Calculated properties

GaN, Ga$_{N}$ center, total spin moment of 3 μB in the +1 charge state and 2 μB in the 0 charge state by r2SCAN + one-dimensional multiphonon theory with HSE06 coupling (remark: other routes probably dominate; such values missed their lab check badly, and real capture can be far faster) => direct multiphonon capture cross-section at 300 K (hole capture at charge 0) 6.2e-22 cm²
monoclinic HfO$_2$, Ir$_{i}$ center, total spin moment of 1 μB in the +2 charge state and 0 μB in the +1 charge state by r2SCAN + one-dimensional multiphonon theory with HSE06 coupling (remark: the host also self-traps holes; from an extrapolated curve; depends on where the coupling is taken; such values missed their lab check badly, and real capture can be far faster) => direct multiphonon capture cross-section at 300 K (hole capture at charge +1) 9e-19 cm²
4H-SiC, Pd$_{Si}$ center, at a hexagonal (h) Si lattice site, total spin moment 2 μB in the 0 charge state and 3 μB in the -1 charge state by HSE06 + one-dimensional multiphonon theory (remark: from an extrapolated curve; other routes probably dominate; such values missed their lab check badly, and real capture can be far faster) => direct multiphonon capture cross-section at 300 K (hole capture at charge -1) 3e-20 cm², direct multiphonon capture cross-section at 150 K (hole capture at charge -1) 3.6e-20 cm², direct multiphonon capture cross-section at 450 K (hole capture at charge -1) 4.9e-20 cm², direct multiphonon capture coefficient at 300 K (hole capture at charge -1) 2.7e-13 cm³/s, activation energy of the capture cross-section near 300 K (hole capture at charge -1) 0.01 eV